Simulation summary

At the r2SCAN meta-GGA level, an arsenic atom occupying a tellurium lattice site neighboring a phosphorus atom occupying a tellurium lattice site in zinc-blende CdTe (charge +2, C1 symmetry) (remark: the defect has a further local mode, which wasn't calculated) shows a bond length P-As (at the defect, 64-site cell, one k-point) of 2.334 Å and a net spin moment of 0 μB.